First-principles data

## CdSb2O6 (P42/mnm), (101) surface
r2SCAN results
surface energy σ: 1.20 J/m2

## InSTe (P21/c, no. 14)
HSE06 results
calculated E_gap: 0.49 eV

## Bi3Ir3O11 (Pn-3), (100) surface
r2SCAN results
remark: on (100), next to Ir and O
r²SCAN co-adsorption energy of adjacent H2 fragments: -1.77 eV

## Hg2Tb (P6/mmm, no. 191)
r2SCAN+D4 results
bulk modulus B: 77 GPa

## HfTe3 (P21/m)
r2SCAN+rVV10 results
elongation of the Wulff shape: 2.14
flatness of the equilibrium crystal shape: 1.54
fraction of the Wulff shape covered by the predominant {hkl} family: 41 %
weighted surface energy γ̄ (Wulff shape): 0.33 J/m2
5 nm particle formation energy: -0.639 eV per atom
sphericity Ψ of the equilibrium particle shape: 0.80

## Ag3Sn (Pmmn, no. 59)
LDA results
modulus of elasticity in shear: 31 GPa
Young's modulus: 86 GPa
experimental value: Young's modulus = 78.9 GPa (nanoindentation)

## (10-14)-oriented Mo2TaTi2 surface (R-3m, no. 166)
r2SCAN results
surface energy σ: 2.60 J/m2

## scandium pyrosilicate (Sc2Si2O7) (P-1, no. 2), (1 0 0)-oriented surface, on: cation
r2SCAN results
NH3 adsorption energy (ΔE_ads) at a cationic metal or metalloid center: -1.25 eV

## Ga2O4V (Imma, no. 74), point defect v_O⁰, oxygen-rich environment
r2SCAN results
ΔE_f: 4.35 eV

## Bi2Y6Zn (P-62m, no. 189)
r2SCAN results
mean atomic volume: 29.0 Å³/atom

## RbSb2Se4 (P-1, no. 2)
r2SCAN+rVV10 results
net magnetization: 0.00 μB/atom

## CuGe15Se8Te8 (P1, no. 1)
r2SCAN results
mass density: 5.57 g/cm³
ΔE vs. competing phases: 69 meV per atom
E_coh per atom: 3.23 eV per atom
electronic DOS g(E_F): 0.16 per eV per atom

## (10-10)-oriented Ge3TaTi4 surface (P-31m, no. 162)
r2SCAN results
surface energy σ: 2.15 J/m2

## ZnGa4Sb4Te (R3m)
the study of doping limits (r2SCAN, against HSE06's band edges) results
p-type Fermi-level pinning energy above the valence-band maximum: -0.33 eV
n-type doping limit (E_CBM − E_F): 0.28 eV

## Br2Te2Th (C2/m, no. 12)
r2SCAN+rVV10 results
mean atomic volume: 35.3 Å³/atom

## MgCdO2 (I-42d)
r2SCAN results
mass density: 5.06 g/cm³
ΔE vs. competing phases: 111 meV per atom
E_coh per atom: 4.12 eV per atom

## O2Ta3 (Aem2, no. 39)
HSE06 results
net magnetization: 0.00 μB/atom

## In8Mo12O47 (P1, no. 1)
r2SCAN results
mean atomic volume: 18.3 Å³/atom

## (1 0 2)-oriented CdCu2SnTe4 surface (I-4, no. 82)
r2SCAN results
surface energy σ: 0.37 J/m2

## Cd2SeTe3Zn2 (C2, no. 5), point defect Mg_i
r2SCAN+rVV10 results
partial atomic volume of a single added Mg atom: 22.3 Å³
Mg-induced change in net cell magnetic moment (one atom added): 0.00 μB

## Cd2ZnTe2Se (Imm2)
r2SCAN+rVV10 results
net magnetization: 0.00 μB/atom

## NaBiS2 (R-3m), (10-14) surface
r2SCAN results
surface energy σ: 0.28 J/m2

## LiPd (P-6m2), (0001) surface, slab: large
BEEF-vdW, on RPBE's structures results
BEEF-vdW sulfur adsorption energy E_ads: -2.70 eV

## Cu3TiZn (Pnma, no. 62)
r2SCAN results
weighted surface energy γ̄ (Wulff shape): 1.777 J/m2
fraction of the Wulff shape covered by the predominant {hkl} family: 18 %
flatness of the equilibrium crystal shape: 1.09
elongation of the Wulff shape: 1.02
sphericity Ψ of the equilibrium particle shape: 0.95
5 nm particle formation energy: 0.056 eV per atom